DFT results

| crystal | space group | system | functional | remark | result | expt. |
|---|---|---|---|---|---|---|
| LaRhNiSnSb | Cmme, no. 67 | Ge_{Sb}, 1/6 substitution | HSE | doubtful: it includes the strain energy of another functional's geometry | ΔE_sub 0.2 eV | - |
| SrGaNbO5 | C2/c, no. 15 | - | mBJ | - | harmonic average of the effective mass of holes over crystal directions 3.652 m_0 | - |
| FeRhNi2 | P4/mmm, no. 123 | neutral Rh_{Fe}, 32-site supercell, all Δμ = 0 relative to the elemental phases | GGA-PBEsol | - | E_form 0.7 eV | - |
| HfZrTi4N6 | P3m1 | neutral Zr vacancy, 48-atom cell, from the pure elements | PET-OMAD-S (machine-learned potential) | - | E_form 3.2 eV | - |
| Mg3AlB8 | P6/mmm, no. 191 | neutral H_{i}, supercell of 48 atoms | r²SCAN | - | average DOS within approximately ±0.4 eV of the Fermi level 0.153 states/eV per atom | - |
| ordered In0.5Ga1.5Se2Te | Cm, no. 8 | neutral V_{Te} (next to 1 Ga and 2 In), 30-site supercell, all Δμ = 0 relative to the elemental phases | r²SCAN | - | E_form 1.6 eV | - |
| ordered YSc1.5Ga0.5N3 | C2/m, no. 12 | (100) facet, 20.6-Å-thick slab | HSE | - | γ_surf 0.9 J m-2 | - |
| ordered Rb0.2Na0.8I | C2/m, no. 12 | - | HSE | - | separation of the closest pair of atoms 3.192 Å | - |
| scheelite strontium tungsten oxide | I4_1/a, no. 88 | - | mBEEF | - | E_f -2.9 eV atom⁻¹ | formation enthalpy -1639.7 kJ/mol (tetragonal, 298 K) |
| Y6PdCu5 | Cmmm, no. 65 | (010) facet, 7.3-Å-thick slab | GGA-PBEsol | - | γ_surf 1.3 J m-2 | - |
| Ba2AuCu3As4 | C222 | Sn substituting for As (site 1 of 3), 1 in 12 | r²SCAN+SOC | - | average DOS within approximately ±0.4 eV of the Fermi level 0.350 states/eV per atom | - |
| Nb2CoNi3 | P6_3/mmc, no. 194 | - | GGA-PBEsol | - | cell volume per atom 12 Å3/atom | - |